crystal, symmetry, functional, result
ordered Hf₀.₅Zr₀.₅CoIrZn, P-4m2, r2SCAN meta-GGA, maximum local spin magnetic moment μ_spin within a sphere 1.28 μ_B; ΔE (lowest non-altermagnetic order minus lowest altermagnetic order) -9.2 meV per magnetic atom
Co₃Ni, P4/mmm, r2SCAN meta-GGA, average Bader volume per Co atom 10.7 Å³; average Bader volume per Ni atom 11.0 Å³
Ba₂MnSe₃, Cmcm, r²SCAN+rVV10, conduction-band effective mass 0.58 mₑ
MnC₁₂N₄H₈Se₂Cl₂, P-1, r²SCAN+rVV10, hole eff. mass (a direction) 2.5 mₑ
LaNbGa, P4/nmm, r2SCAN meta-GGA, wavelength of the dip in reflectivity 660 nm; R at the reflectance dip 50 %
ZrPt5Si, P4/mmm, r2SCAN meta-GGA, DOS(EF) 0.18 per eV per atom
ZrPd₅Al₄, P4/mmm, r2SCAN meta-GGA, real part of the relative permittivity at 633 nm -8.8; dielectric loss factor ε″ at 633 nm wavelength 8.7
C₄H₈CaO₁₀P₂, P2/c, r²SCAN+rVV10, conduction-band effective mass 20.00 mₑ